Relaxed structures from a DFT study of interstitial C near the interface of SiO2 on 4H-SiC(1-100)

They can include metastable forms and reference structures, such as a clean host or a free molecule. Learned potentials proposed many of the starting structures, and made any amorphous part.

A periodic cell (C81H4O69Si112, charge +1, net moment 1 μB), relaxed in r2SCAN:
266
Lattice="12.3112 0 0 0 10.0772 0 -0.1149 0.7693 25.09" pbc="T T T"
Si 4.415 5.267 0.035
C 4.635 7.15 0.139
C 1.511 7.165 0.228
H 3.064 10.024 0.158
Si 1.452 5.277 0.326
C 7.765 7.09 0.333
C 6.034 4.335 0.351
Si 10.772 5.136 0.396
C 10.728 7.022 0.361
Si 7.789 5.238 0.51
Si 6.102 2.582 1.024
Si 3.037 2.779 1.1
Si 6.154 7.739 1.116
Si 3.077 7.755 1.113
Si 0.007 2.646 1.172
C -0.004 4.535 1.224
C 3.037 4.668 1.17
Si 9.254 7.785 1.25
Si 12.296 7.758 1.156
C 3.07 9.623 1.182
C 6.19 9.61 1.166
C 12.266 9.634 1.194
C 9.231 9.665 1.203
Si 9.221 2.667 1.258
C 9.249 4.515 1.295
Si 1.529 0.19 2.041
Si 4.614 0.194 2.011
C 1.556 2.084 2.031
C 4.577 2.106 1.975
C 7.632 2.093 2.049
Si 7.685 0.182 2.093
Si 10.766 0.186 2.115
C 10.777 2.074 2.097
Si 3.074 5.263 2.93
C -0.009 7.109 2.932
C 3.082 7.147 2.91
C 6.163 7.156 2.925
Si 0.003 5.21 2.982
Si 9.262 5.225 3.027
C 9.238 7.119 2.991
Si 6.19 5.324 3.084
Si 1.546 2.714 3.819
Si 4.609 2.706 3.782
Si 7.67 2.701 3.832
C 1.555 4.605 3.847
C 4.628 4.604 3.782
Si 1.534 7.755 3.821
Si 4.6 7.779 3.817
C 1.53 9.641 3.821
C 4.617 9.659 3.803
Si 10.78 2.708 3.86
C 7.701 4.598 3.858
C 10.787 4.595 3.885
Si 10.786 7.746 3.864
Si 7.707 7.769 3.857
C 7.697 9.645 3.856
C 10.77 9.63 3.869
Si 0.004 0.193 4.736
Si 3.071 0.198 4.704
Si 6.146 0.198 4.718
Si 9.236 0.196 4.747
C 0.008 2.089 4.722
C 3.08 2.095 4.693
C 6.136 2.091 4.693
C 9.223 2.092 4.72
Si 1.536 5.236 5.627
Si 4.614 5.241 5.605
Si 7.695 5.241 5.65
Si 10.78 5.236 5.647
C 1.534 7.13 5.605
C 4.614 7.134 5.586
C 7.694 7.13 5.616
C 10.776 7.125 5.63
Si -0.004 2.716 6.5
Si 3.071 2.712 6.476
Si 6.146 2.712 6.472
Si 9.232 2.714 6.507
C -0.003 4.604 6.523
C 3.082 4.603 6.496
C 6.143 4.603 6.48
C 9.238 4.604 6.514
Si -0.002 7.754 6.52
Si 3.073 7.754 6.496
Si 6.153 7.759 6.492
Si 9.238 7.758 6.514
C -0.003 9.64 6.505
C 3.071 9.642 6.48
C 6.152 9.644 6.484
C 9.236 9.644 6.511
C 4.612 2.087 7.334
C 1.528 2.089 7.364
C 7.685 2.091 7.362
C 10.774 2.098 7.401
Si 1.533 10.272 7.386
Si 4.61 10.27 7.365
Si 7.692 10.275 7.383
Si 10.776 10.277 7.405
Si -0.021 5.236 8.306
Si 3.079 5.233 8.294
Si 6.141 5.235 8.258
Si 9.231 5.239 8.295
C -0.014 7.128 8.299
C 3.079 7.127 8.275
C 6.162 7.127 8.253
C 9.232 7.131 8.281
Si 1.513 2.706 9.139
Si 4.614 2.713 9.094
Si 7.682 2.718 9.139
C 7.674 4.605 9.116
C 4.616 9.625 9.126
C 7.696 9.644 9.149
Si 10.771 2.723 9.198
C 1.519 4.596 9.158
C 4.628 4.602 9.179
C 10.75 4.614 9.227
Si 4.638 7.742 9.153
Si 1.534 7.753 9.169
Si 7.694 7.759 9.162
Si 10.753 7.759 9.197
C 1.524 9.639 9.159
C 10.774 9.648 9.177
C 3.076 2.056 9.924
C 6.128 2.08 9.973
C 9.215 2.092 10.032
Si 3.082 10.236 10.018
Si 6.146 10.273 10.007
C 0.006 2.105 10.108
Si -0.005 10.278 10.084
Si 9.232 10.285 10.052
Si 1.508 5.243 10.927
Si 7.661 5.244 10.869
C 1.537 7.133 10.942
C 4.678 7.121 10.932
C 7.695 7.142 10.939
Si 4.664 5.228 10.998
Si 10.735 5.267 11.037
C 10.73 7.159 10.998
Si 3.056 2.709 11.625
Si 6.081 2.683 11.733
Si 9.224 2.696 11.812
C 3.054 4.596 11.757
C 9.134 4.573 11.801
Si 3.128 7.706 11.786
Si -0.015 7.769 11.82
Si 6.186 7.808 11.83
C 3.091 9.577 11.796
C 6.151 9.682 11.771
C 9.232 9.702 11.834
Si 0.002 2.762 11.927
C 6.219 4.557 11.875
C -0.021 4.655 11.919
Si 9.192 7.826 11.874
C -0.007 9.633 11.87
C 1.624 2.059 12.645
C 4.529 2.095 12.612
C 7.618 2.12 12.649
C 10.754 2.094 12.717
Si 1.575 10.234 12.671
Si 4.604 10.282 12.666
Si 7.663 10.331 12.684
Si 10.774 10.298 12.776
O 8.699 4.947 13.174
O 3.307 6.931 13.236
O 12.245 7.1 13.318
Si 3.006 5.343 13.466
O 6.391 7.478 13.451
O 8.989 7.557 13.499
Si 7.154 4.452 13.552
Si 0.098 5.498 13.603
H 10.692 2.475 13.746
O 7.314 2.836 13.902
O 2.123 2.524 13.95
Si 3.766 2.775 14.147
H 4.635 9.816 14.069
O 1.575 5.259 14.201
O 1.697 9.72 14.193
O 7.621 9.703 14.192
O 4.009 4.404 14.345
Si 7.664 8.072 14.321
O 10.818 9.808 14.333
O 11.378 5.004 14.735
O 6.626 5.112 14.896
O 4.167 2.083 15.524
Si 1.734 9.011 15.635
O 2.785 7.772 15.7
O 7.646 7.759 15.903
O 0.221 8.504 15.939
Si 11.178 9.399 15.859
Si 11.273 4.667 16.312
Si 6.049 5.172 16.406
O 10.92 3.096 16.493
O 5.023 6.429 16.477
O 9.942 8.673 16.565
O 11.505 0.618 16.741
O 2.235 10.14 16.694
Si 3.923 7.539 16.839
O 10.041 5.504 16.914
Si 4.131 2.849 16.953
O 5.415 3.804 16.995
O 2.881 3.865 17.122
O 0.372 4.936 17.097
Si 8.498 8.334 17.191
O 4.547 9.033 17.17
O 7.338 5.293 17.328
Si 11.625 2.013 17.468
O 0.849 2.438 17.732
Si 3.486 10.171 17.73
Si 1.441 3.942 17.83
Si 8.785 5.55 17.929
O 7.731 9.625 17.853
O 4.091 1.582 17.973
O 3.098 7.101 18.174
O 8.695 7.148 18.312
O 10.942 2.006 18.927
O 8.997 4.34 19.012
O 2.954 9.609 19.159
O 1.649 4.367 19.375
Si 7.896 10.226 19.374
Si 3.116 8.028 19.505
O 7.799 1.811 19.565
O 9.432 9.764 19.644
Si 8.496 3.232 20.115
O 4.597 7.839 20.108
O 6.798 9.429 20.324
O 1.877 7.578 20.411
O 11.49 8.103 20.439
Si 11.131 2.087 20.531
O 6.884 6.777 20.802
Si 10.465 9.323 20.797
Si 1.026 4.307 20.86
Si 5.968 8.128 20.883
O 9.74 2.749 21.038
O 0.04 3.032 20.995
O 7.609 4.197 21.112
O 0.218 5.702 21.116
Si 0.449 7.309 21.101
O 11.331 10.663 21.128
Si 7.515 5.664 21.782
O 2.25 4.082 21.93
O 9.418 8.865 21.948
O 5.494 8.219 22.433
O 8.862 6.319 22.452
O 0.565 7.88 22.603
O 6.429 5.422 23.031
Si 9.145 7.805 23.104
O 2.954 8.885 23.086
Si 2.566 4.489 23.451
Si 4.507 8.821 23.548
O 3.804 5.552 23.624
Si 1.421 8.764 23.626
O 0.813 10.293 23.69
O 5.038 10.362 23.678
O 7.719 0.828 23.861
O 10.534 0.843 23.903
O 1.265 5.33 23.951
O 10.475 8.031 24.019
O 7.819 8.19 24.002
H 10.62 5.439 24.09
C 6.812 5.19 24.265
Si 6.221 0.972 24.52
O 2.858 3.276 24.541
Si 12.026 1.032 24.566
Si 9.118 1.194 24.612
O 5.949 2.558 24.68
O -0.073 2.654 24.777
O 9.11 2.821 24.834

A periodic cell (C81H4O69Si112, charge +1, net moment 1 μB), relaxed in r2SCAN:
266
Lattice="12.3112 0 0 0 10.0772 0 -0.1149 0.7693 25.09" pbc="T T T"
Si 4.515 5.26 0.189
C 7.752 7.057 0.231
C 1.496 7.171 0.244
C 4.613 7.167 0.152
H 3.045 10.02 0.182
Si 1.485 5.283 0.321
Si 10.757 5.133 0.358
Si 7.648 5.182 0.364
C 10.735 7.022 0.367
Si 3.024 2.764 1.13
C 6.067 4.542 1.069
Si 3.058 7.75 1.138
Si 6.148 7.753 1.086
Si 6.079 2.648 1.189
Si 12.298 2.635 1.168
C 9.178 4.514 1.171
C 12.302 4.523 1.174
C 3.036 4.659 1.195
Si 9.225 7.748 1.222
Si 12.285 7.75 1.182
C 3.048 9.617 1.204
C 6.166 9.624 1.188
C 9.197 9.633 1.199
C 12.238 9.626 1.199
Si 9.199 2.662 1.268
Si 4.587 0.184 2.047
C 1.529 2.073 2.039
C 4.537 2.084 2.038
Si 1.503 0.18 2.052
Si 7.666 0.164 2.113
Si 10.735 0.169 2.115
C 7.634 2.063 2.086
C 10.754 2.064 2.097
Si 6.106 5.202 2.918
C 3.058 7.125 2.923
C 6.148 7.095 2.872
C 12.285 7.09 2.941
Si 3.046 5.238 2.961
Si 9.194 5.202 2.966
Si 12.287 5.19 2.958
C 9.209 7.093 2.962
Si 1.515 2.693 3.829
Si 4.565 2.693 3.826
C 1.513 4.584 3.847
C 4.582 4.584 3.821
C 7.647 4.577 3.817
C 10.739 4.576 3.834
Si 1.515 7.736 3.831
Si 4.6 7.739 3.803
Si 7.665 7.723 3.833
C 1.503 9.623 3.828
C 4.596 9.625 3.82
Si 7.653 2.687 3.853
Si 10.75 2.687 3.859
Si 10.755 7.721 3.852
C 7.67 9.608 3.862
C 10.74 9.607 3.866
Si 3.047 0.172 4.715
Si 6.124 0.173 4.726
Si 12.286 0.172 4.737
C 3.041 2.067 4.716
C 6.112 2.067 4.705
C 9.203 2.066 4.73
C 12.287 2.069 4.724
Si 9.207 0.168 4.75
Si 1.508 5.216 5.627
Si 4.59 5.217 5.603
Si 7.661 5.215 5.609
Si 10.743 5.216 5.618
C 1.514 7.111 5.611
C 4.6 7.112 5.583
C 7.67 7.105 5.601
C 10.75 7.105 5.618
Si 3.042 2.695 6.488
Si 6.125 2.694 6.477
Si 9.211 2.696 6.509
Si 12.28 2.697 6.5
C 3.054 4.586 6.502
C 6.122 4.581 6.476
C 9.207 4.585 6.493
C 12.273 4.586 6.508
Si -0.026 7.734 6.514
Si 3.059 7.733 6.494
Si 6.135 7.736 6.487
Si 9.211 7.734 6.504
C -0.028 9.621 6.506
C 3.049 9.621 6.488
C 6.133 9.622 6.491
C 9.214 9.621 6.513
C 4.589 2.069 7.338
C 1.499 2.071 7.369
C 7.665 2.072 7.366
C 10.752 2.08 7.405
Si 1.509 10.254 7.386
Si 4.591 10.251 7.367
Si 7.672 10.255 7.385
Si 10.753 10.258 7.406
Si 6.126 5.218 8.249
Si 3.059 5.216 8.29
Si 9.211 5.222 8.277
Si 12.267 5.22 8.294
C -0.033 7.112 8.295
C 3.065 7.11 8.275
C 6.148 7.109 8.251
C 9.214 7.114 8.275
Si 1.492 2.692 9.139
Si 4.597 2.699 9.094
Si 7.666 2.703 9.138
C 7.659 4.59 9.11
C 4.601 9.61 9.129
Si 10.754 2.708 9.198
C 1.497 4.582 9.152
C 4.612 4.588 9.174
C 10.73 4.599 9.218
Si 1.519 7.738 9.162
Si 4.625 7.727 9.151
Si 7.679 7.743 9.161
Si 10.735 7.744 9.191
C 1.506 9.624 9.16
C 7.682 9.628 9.153
C 10.757 9.632 9.179
C 3.057 2.043 9.924
C 6.113 2.066 9.973
C 9.199 2.077 10.033
Si 3.066 10.224 10.015
Si 6.131 10.26 10.007
C -0.011 2.092 10.112
Si -0.021 10.266 10.084
Si 9.218 10.271 10.054
Si 1.497 5.232 10.916
Si 7.652 5.232 10.86
C 1.527 7.123 10.938
C 4.67 7.11 10.933
C 7.686 7.13 10.942
Si 4.655 5.218 10.989
Si 10.725 5.256 11.026
C 10.718 7.147 10.996
Si 3.044 2.699 11.622
Si 6.072 2.675 11.729
C 3.044 4.587 11.749
Si 9.214 2.687 11.809
C 9.127 4.563 11.79
Si 3.118 7.698 11.781
Si -0.024 7.761 11.814
Si 6.178 7.798 11.835
C 3.08 9.568 11.794
C 6.141 9.672 11.774
C 9.223 9.692 11.839
Si -0.008 2.752 11.929
C 6.211 4.548 11.869
C -0.028 4.645 11.908
Si 9.183 7.815 11.876
C -0.017 9.624 11.873
C 4.52 2.087 12.605
C 7.608 2.116 12.648
C 1.617 2.05 12.652
C 10.742 2.087 12.718
Si 1.568 10.224 12.672
Si 4.593 10.274 12.663
Si 7.653 10.327 12.683
Si 10.767 10.292 12.779
O 8.697 4.943 13.162
O 3.3 6.931 13.237
O 12.244 7.094 13.314
Si 7.153 4.45 13.54
Si 3.008 5.339 13.454
O 6.389 7.482 13.462
O 8.986 7.555 13.507
Si 0.107 5.491 13.582
H 10.677 2.471 13.746
O 7.306 2.836 13.9
O 2.126 2.514 13.957
Si 3.768 2.775 14.137
H 4.621 9.814 14.068
O 1.58 5.251 14.191
O 1.704 9.701 14.193
O 7.616 9.709 14.195
O 4.017 4.404 14.33
Si 7.664 8.079 14.327
O 10.828 9.818 14.343
O 11.403 4.987 14.718
O 6.645 5.13 14.885
O 4.196 2.102 15.517
Si 1.753 9.018 15.645
O 2.798 7.773 15.74
O 7.666 7.79 15.919
Si 11.2 9.436 15.872
O 0.236 8.532 15.969
Si 11.324 4.709 16.303
Si 6.092 5.194 16.399
O 10.948 3.15 16.523
O 5.071 6.454 16.484
O 9.961 8.728 16.593
O 11.533 0.667 16.74
O 2.266 10.164 16.682
Si 4.172 2.884 16.936
O 10.104 5.601 16.854
Si 3.97 7.564 16.851
O 5.466 3.824 16.99
O 2.936 3.918 17.097
O 0.42 4.979 17.101
Si 8.518 8.371 17.203
O 4.585 9.069 17.15
O 7.397 5.302 17.307
Si 11.685 2.062 17.463
O 0.915 2.479 17.697
Si 3.524 10.21 17.707
Si 1.502 3.986 17.818
Si 8.854 5.59 17.871
O 7.757 9.654 17.894
O 4.124 1.621 17.96
O 3.199 7.133 18.221
O 8.721 7.17 18.315
O 11.044 2.077 18.942
O 9.147 4.354 18.906
O 3.004 9.66 19.147
O 1.746 4.387 19.368
Si 7.981 10.288 19.391
Si 3.198 8.094 19.526
O 7.907 1.88 19.559
O 9.525 9.825 19.623
Si 8.633 3.302 20.046
O 4.684 7.956 20.142
O 1.97 7.648 20.447
O 11.578 8.168 20.418
O 6.895 9.532 20.393
Si 11.25 2.176 20.541
Si 10.58 9.414 20.771
Si 1.166 4.36 20.873
O 6.93 6.906 20.942
O 9.85 2.854 21.025
O 0.168 3.093 21.031
O 7.756 4.381 20.957
Si 6.017 8.27 20.965
O 11.447 0.668 21.112
O 0.329 5.745 21.093
Si 0.526 7.356 21.094
Si 7.812 5.814 21.683
O 2.415 4.159 21.934
O 9.545 9.039 21.961
O 9.188 6.48 22.238
O 5.513 8.343 22.499
O 0.581 7.895 22.605
Si 9.311 7.923 23.063
O 2.939 8.921 23.104
O 7.323 4.012 23.473
Si 2.739 4.494 23.485
C 7.362 5.185 23.544
Si 4.477 8.896 23.604
Si 1.408 8.779 23.651
O 0.784 10.299 23.698
O 4.964 10.458 23.748
O 4.117 5.386 23.761
O 10.495 0.842 23.906
O 7.641 0.892 23.897
O 1.472 5.427 23.907
O 7.922 8.154 23.905
H 10.638 5.486 24.033
O 10.589 8.105 24.034
Si 11.99 1.026 24.573
Si 6.156 1.071 24.589
Si 9.078 1.182 24.627
O 2.849 3.252 24.568
O -0.099 2.646 24.773
O 5.868 2.66 24.815
O 9.12 2.8 24.855

A periodic cell (C81H4O69Si112, charge +1, net moment 1 μB), relaxed in r2SCAN:
266
Lattice="12.3112 0 0 0 10.0772 0 -0.1149 0.7693 25.09" pbc="T T T"
Si 7.626 5.141 0.186
C 7.82 7.055 0.175
C 1.469 7.156 0.229
H 2.995 9.95 0.183
Si 4.492 5.028 0.308
Si 10.738 5.12 0.348
Si 1.459 5.245 0.323
C 10.747 7.013 0.349
C 4.365 6.906 0.361
Si 6.326 7.84 1.039
C 6.098 4.548 1.108
C 9.144 4.531 1.141
C 6.158 9.694 1.092
Si 12.276 2.631 1.185
Si 2.981 2.7 1.156
Si 6.121 2.686 1.208
Si 9.186 2.689 1.248
C 12.282 4.516 1.19
C 2.97 4.572 1.248
Si 2.914 7.732 1.244
Si 12.259 7.742 1.187
Si 9.248 7.753 1.2
C 3.029 9.586 1.218
C 9.188 9.646 1.178
C 12.217 9.617 1.202
Si 4.582 0.181 2.025
C 4.545 2.073 2.013
Si 1.469 0.161 2.071
Si 7.67 0.194 2.092
Si 10.714 0.175 2.115
C 1.496 2.039 2.064
C 7.644 2.075 2.106
C 10.732 2.067 2.097
C 6.124 7.122 2.811
Si 6.104 5.21 2.901
Si 9.17 5.2 2.93
C 9.196 7.099 2.945
C 12.266 7.084 2.948
Si 3.011 5.204 2.995
Si 12.263 5.181 2.967
C 3.006 7.097 2.981
Si 1.49 2.68 3.846
Si 4.559 2.689 3.818
C 4.575 4.586 3.82
C 7.633 4.59 3.818
C 10.71 4.577 3.832
Si 4.577 7.741 3.793
Si 7.657 7.733 3.813
C 1.48 9.609 3.843
C 4.583 9.623 3.801
C 7.65 9.614 3.839
Si 7.646 2.697 3.863
Si 10.728 2.689 3.86
C 1.481 4.568 3.871
Si 1.473 7.724 3.873
Si 10.732 7.719 3.852
C 10.719 9.606 3.865
Si 3.032 0.167 4.713
Si 6.11 0.174 4.719
Si 9.188 0.171 4.748
Si 12.26 0.168 4.747
C 3.031 2.063 4.712
C 6.1 2.067 4.704
C 9.188 2.068 4.74
C 12.262 2.062 4.733
Si 1.482 5.206 5.646
Si 4.574 5.212 5.604
Si 7.646 5.215 5.606
Si 10.72 5.211 5.617
C 1.486 7.1 5.637
C 4.587 7.109 5.573
C 7.648 7.108 5.583
C 10.73 7.102 5.619
Si 3.028 2.69 6.491
Si 6.109 2.691 6.479
Si 9.194 2.694 6.517
Si 12.258 2.692 6.509
C 3.038 4.581 6.507
C 6.107 4.579 6.477
C 9.188 4.584 6.497
C 12.247 4.58 6.518
Si 3.043 7.727 6.497
Si 6.119 7.734 6.483
Si 9.191 7.733 6.501
Si 12.258 7.728 6.529
C 3.034 9.615 6.486
C 6.117 9.62 6.484
C 9.194 9.619 6.51
C 12.263 9.615 6.513
C 4.574 2.065 7.339
C 1.482 2.066 7.371
C 7.648 2.068 7.368
C 10.733 2.075 7.414
Si 1.492 10.249 7.39
Si 4.575 10.247 7.368
Si 7.655 10.253 7.386
Si 10.733 10.254 7.414
C 6.132 7.105 8.247
Si 3.041 5.21 8.3
Si 6.11 5.213 8.25
Si 9.194 5.218 8.282
Si 12.246 5.213 8.305
C 3.05 7.105 8.278
C 9.196 7.111 8.273
C 12.257 7.106 8.305
Si 1.475 2.687 9.146
Si 4.581 2.693 9.097
Si 7.649 2.697 9.141
C 7.642 4.584 9.111
C 4.585 9.605 9.129
Si 10.737 2.703 9.207
C 1.477 4.577 9.162
C 4.596 4.582 9.178
C 10.713 4.594 9.227
Si 1.501 7.732 9.168
Si 4.611 7.721 9.152
Si 7.662 7.738 9.162
Si 10.716 7.738 9.2
C 1.49 9.618 9.164
C 7.667 9.623 9.154
C 10.742 9.626 9.187
C 3.04 2.036 9.925
C 6.096 2.06 9.973
C 9.182 2.069 10.035
Si 3.05 10.216 10.021
Si 6.116 10.254 10.008
C -0.028 2.088 10.121
Si -0.035 10.261 10.097
Si 9.203 10.264 10.062
Si 1.475 5.226 10.933
Si 7.637 5.226 10.861
C 1.509 7.117 10.943
C 4.656 7.104 10.932
C 7.671 7.124 10.942
Si 4.639 5.21 10.995
Si 10.709 5.25 11.037
C 10.703 7.142 11.003
Si 3.028 2.692 11.624
Si 6.056 2.666 11.73
Si 9.199 2.677 11.81
C 3.027 4.578 11.754
C 9.113 4.553 11.787
Si 3.103 7.688 11.783
Si -0.038 7.756 11.824
Si 6.163 7.791 11.837
C 3.065 9.559 11.802
C 6.128 9.664 11.772
C 9.213 9.685 11.849
Si -0.025 2.75 11.941
C 6.198 4.54 11.871
C -0.052 4.643 11.939
Si 9.168 7.809 11.881
C -0.025 9.619 11.89
C 4.505 2.078 12.602
C 7.594 2.105 12.644
C 1.602 2.049 12.655
C 10.725 2.082 12.726
Si 1.561 10.225 12.693
Si 4.582 10.265 12.665
Si 7.64 10.317 12.685
Si 10.758 10.288 12.8
O 8.691 4.929 13.16
O 3.286 6.911 13.229
O 12.23 7.097 13.326
Si 7.149 4.435 13.538
Si 2.988 5.323 13.463
O 6.372 7.474 13.462
O 8.968 7.545 13.508
Si 0.078 5.498 13.628
H 10.655 2.469 13.753
O 7.295 2.821 13.898
O 2.112 2.521 13.957
Si 3.758 2.762 14.139
H 4.619 9.804 14.068
O 1.561 5.245 14.206
O 7.601 9.699 14.195
O 1.729 9.763 14.232
O 4.003 4.39 14.336
Si 7.647 8.068 14.331
O 10.846 9.837 14.371
O 11.381 5.06 14.806
O 6.66 5.115 14.882
O 4.199 2.056 15.497
O 2.836 7.769 15.662
Si 1.794 9.018 15.659
O 7.652 7.781 15.92
Si 11.217 9.395 15.89
O 0.279 8.532 15.964
Si 11.332 4.667 16.374
Si 6.116 5.147 16.399
O 11 3.083 16.477
O 5.071 6.386 16.457
O 10.014 8.563 16.533
O 11.465 0.588 16.848
Si 3.988 7.517 16.782
O 2.316 10.083 16.777
Si 4.212 2.816 16.928
O 5.499 3.765 16.966
O 2.961 3.827 17.102
O 0.451 4.905 17.142
O 10.128 5.47 17.074
O 4.657 8.997 17.086
Si 8.555 8.345 17.178
O 7.417 5.269 17.304
Si 11.682 2.019 17.489
O 0.93 2.394 17.709
Si 3.637 10.127 17.73
Si 1.534 3.896 17.833
O 7.932 9.731 17.803
O 4.214 1.551 17.948
Si 8.812 5.561 18.007
O 3.152 7.104 18.121
O 8.677 7.174 18.332
O 11.041 2.173 18.963
O 8.945 4.416 19.165
O 3.274 9.553 19.21
Si 8.142 10.257 19.348
O 1.816 4.298 19.376
Si 3.388 7.949 19.48
O 9.697 9.811 19.557
O 7.968 1.82 19.705
O 4.93 7.599 19.872
O 7.133 9.281 20.204
Si 8.581 3.291 20.298
O 11.796 8.2 20.362
O 2.207 7.569 20.501
Si 11.276 2.191 20.564
Si 10.729 9.393 20.724
Si 6.142 8.136 20.801
Si 1.224 4.334 20.874
O 11.543 0.675 21.088
O 9.897 2.828 21.133
O 0.193 3.107 21.062
O 0.445 5.753 21.063
Si 0.704 7.352 21.063
O 7.746 4.233 21.388
O 6.868 6.799 21.375
O 5.332 8.927 21.946
O 9.698 8.964 21.896
O 2.454 4.113 21.955
Si 7.765 5.679 22.157
O 9.223 6.425 22.336
O 0.725 7.889 22.581
Si 9.382 7.895 23.031
O 2.937 9.194 23.117
Si 4.521 9.429 23.189
O 4.97 0.859 23.534
Si 2.724 4.433 23.512
Si 1.432 8.836 23.648
O 7.303 5.459 23.717
O 0.743 10.315 23.701
O 7.66 0.929 23.836
O 4.095 5.309 23.843
O 10.486 0.858 23.889
O 1.457 5.377 23.92
O 8.002 8.248 23.889
H 10.677 5.464 24.03
O 10.653 8.111 24.028
Si 6.203 1.259 24.504
Si 11.962 1.037 24.581
Si 9.077 1.21 24.602
O 2.809 3.187 24.596
C 4.987 8.301 24.552
O 12.193 2.651 24.79
O 6.055 2.846 24.779
O 9.085 2.825 24.836
